[r²SCAN + SOC] CuAuSn in I4/mmm, r2SCAN structure: mean Fermi velocity v_F = 11.5 ×10⁵ m/s
[r2SCAN] RuSn2 in I4/mcm, r2SCAN structure: mean Fermi velocity v_F = 6.82 ×10⁵ m/s
[r²SCAN + SOC] Y5Si3C in P6_3/mcm, after r2SCAN structural relaxation: mean Fermi velocity v_F = 2.30 ×10⁵ m/s
[LAK] SrNi2Al9 in P6/mmm, after r2SCAN structural relaxation: mean Fermi velocity v_F = 6.88 ×10⁵ m/s
[PBEsol] CaAuSn in Imm2, r2SCAN-relaxed structure, a < b < c: mean Fermi velocity v_F = 6.32 ×10⁵ m/s
[HSE06] Chevrel-phase NaMo6Se8, after r2SCAN structural relaxation: mean Fermi velocity v_F = 2.23 ×10⁵ m/s
[HSE06] BaIrP in P213, r2SCAN structure: mean Fermi velocity v_F = 5.23 ×10⁵ m/s
[LAK] MAX-phase Zr2InN, after r2SCAN structural relaxation: mean Fermi velocity v_F = 5.30 ×10⁵ m/s
[LAK] L12 Ni3Sn in Pm-3m, after r2SCAN structural relaxation: mean Fermi velocity v_F = 1.86 ×10⁵ m/s
[PBEsol] RbIn4 in I4/mmm, after r2SCAN structural relaxation: mean Fermi velocity v_F = 8.82 ×10⁵ m/s
[PBEsol] YCu2Ge2 in I4/mmm, after r2SCAN structural relaxation: mean Fermi velocity v_F = 8.14 ×10⁵ m/s
[HSE06] Ti2P in P-62m, after r2SCAN structural relaxation: mean Fermi velocity v_F = 2.85 ×10⁵ m/s
[r²SCAN + SOC] Ni2Ge in Pnma, r2SCAN structure, axes b < a < c: mean Fermi velocity v_F = 4.28 ×10⁵ m/s
[HSE06] YAgSb2 in P4/nmm, r2SCAN structure: mean Fermi velocity v_F = 11.1 ×10⁵ m/s
[PBEsol] LuIr3B2 in P6/mmm, r2SCAN structure: mean Fermi velocity v_F = 5.95 ×10⁵ m/s
[HSE06] TaPt3 in P21/m, r2SCAN structure, axes a < b < c: mean Fermi velocity v_F = 5.09 ×10⁵ m/s
[HSE06] Zr2Ir in I4/mcm, r2SCAN structure (remark: the lattice has imaginary phonons at 295 K in one or more functionals): mean Fermi velocity v_F = 4.05 ×10⁵ m/s
[r²SCAN + SOC] La2PI2 in P-3m1, after r2SCAN structural relaxation (remark: without dispersion, so weakly bound layers or chains may lie too far apart): mean Fermi velocity v_F = 5.20 ×10⁵ m/s
[LAK] NiPdAs in P-62m, r2SCAN structure: mean Fermi velocity v_F = 4.36 ×10⁵ m/s
[PBEsol] delta-Pd2Al3 in P-3m1, r2SCAN structure: mean Fermi velocity v_F = 9.81 ×10⁵ m/s
[r²SCAN + SOC] strontium digallide in P6/mmm, after r2SCAN structural relaxation: mean Fermi velocity v_F = 6.53 ×10⁵ m/s
[HSE06] LaNiSi in I4_1md, after r2SCAN structural relaxation: mean Fermi velocity v_F = 4.24 ×10⁵ m/s
[LAK] hexagonal copper(II) sulphide, after r2SCAN structural relaxation: mean Fermi velocity v_F = 5.10 ×10⁵ m/s
[LAK] inverse perovskite Sc3InN, after r2SCAN structural relaxation: mean Fermi velocity v_F = 3.56 ×10⁵ m/s
[r2SCAN] NbReSi in P-62m, after r2SCAN structural relaxation: mean Fermi velocity v_F = 3.00 ×10⁵ m/s
[r2SCAN] SrGaGe in P6_3/mmc, after r2SCAN structural relaxation: mean Fermi velocity v_F = 5.00 ×10⁵ m/s
[HSE06] YPb2 in Cmcm, r2SCAN structure, axes c < a < b: mean Fermi velocity v_F = 9.65 ×10⁵ m/s
[HSE06] Ta6Ga5 in P6_3/mmc, after r2SCAN structural relaxation: mean Fermi velocity v_F = 4.45 ×10⁵ m/s
[HSE06] Sc9Ni5Ge8 in Immm, r2SCAN structure, axes a < b < c: mean Fermi velocity v_F = 3.77 ×10⁵ m/s
[LAK] monoclinic LaPt2Ge2 in P2_1/c, relaxed using the r2SCAN functional, b the shortest axis and a the longest: mean Fermi velocity v_F = 5.26 ×10⁵ m/s
[PBEsol] NbPt3 in P21/m, r2SCAN structure, axes a < b < c: mean Fermi velocity v_F = 3.47 ×10⁵ m/s
[r²SCAN + SOC] SrAu2Ge2 in I4/mmm, after r2SCAN structural relaxation: mean Fermi velocity v_F = 9.55 ×10⁵ m/s